Calculated properties

- hexagonal AuInTm [P6̄2m]: DFT (PBE) density 11.79 g/cm³, energy above competing phases -43 meV/atom, states at Fermi level 0.35 per eV per atom
- trigonal O₆PdTeTi [P312]: r2SCAN meta-GGA largest atomic moment 1.35 μB, magnetisation 0.00 T, lead of parallel spins over the best other order -32.1 meV per magnetic atom
- hexagonal yttrium oxide sulfide: DD-RSH-CAM with spin-orbit coupling calculated excess of the least direct gap over the band gap by DD-RSH-CAM 0.18 eV
- orthorhombic CoH₂Ni₂ [Immm]: r2SCAN meta-GGA density 8.07 g/cm³, cohesive energy 3.68 eV/atom, states at Fermi level 0.505 per eV per atom
- triclinic Na₂Mg(SO₃)₂·2H₂O [P1̄]: r²SCAN+rVV10 magnetic moment 0.0 μB/atom
- monoclinic CoFe₄MgO₈ [C2/m]: r²SCAN+U density 4.89 g/cm³, energy above competing phases -2 meV/atom
- tetragonal MgPd₃Ti₄ [P4/mmm]: r2SCAN meta-GGA bulk modulus 121 GPa
- thortveitite-type scandium digermanate: HSE06 hybrid DFT volume 12 Å³/atom
- cubic Sc₂Si [Fm3̄m]: DFT (PBE) volume 22 Å³/atom
- hexagonal CsFeO₄Ti [P6₃]: r²SCAN+U largest atomic moment 3.78 μB, magnetisation 0.00 T, lead of parallel spins over the best other order -7.1 meV per magnetic atom
- (SBrF2)(BF4) [Cm]: r²SCAN+D3 magnetic moment 0.0 μB/atom
- orthorhombic In₄Lu [Cmmm]: r2SCAN meta-GGA magnetic moment 0.0 μB/atom
- GdCdCrS4 [Imma]: DFT (PBE) magnetic moment 0.6 μB/atom
- hexagonal ordered Cs₀.₅Li₀.₅OsO₃ [P6₃/mmc]: r2SCAN meta-GGA volume 14 Å³/atom
- Ni5CdP3 [Cmcm]: r2SCAN meta-GGA magnetic moment 0.0 μB/atom
- trigonal AsSbSrZn₂ [P3m1]: HSE06 hybrid DFT calculated least direct gap 0.14 eV
- orthorhombic AsIrTe [Pca2₁]: r2SCAN meta-GGA formation energy -0.5 eV/atom
- rhombohedral F₆MgPb [R3]: r²SCAN+rVV10 bulk modulus 26 GPa
- orthorhombic CoF₄K [Pnma]: r²SCAN+U mass that the first step gives off as F2 10.9 %
- tetragonal CaO₂ (calcium dioxide) [I4₁/acd]: r2SCAN meta-GGA volume 13 Å³/atom
- monoclinic O₁₂Sn₃Sr₄V [P2₁]: r²SCAN+U volume 13 Å³/atom
- NpRh2Si2 [Fmmm]: DFT (PBE) volume 17 Å³/atom
- tetragonal CsLaO₄Ti [P4/nmm]: the Bethe-Salpeter equation (on r²SCAN's bands) binding energy of the lowest singlet exciton by the Bethe-Salpeter equation 0.572 eV, height of the lowest singlet exciton above the lowest triplet 6.3 meV
- orthorhombic BeBrCl [Ima2]: HSE06 hybrid DFT calculated least direct gap 6.85 eV, density 2.17 g/cm³, energy above competing phases 1 meV/atom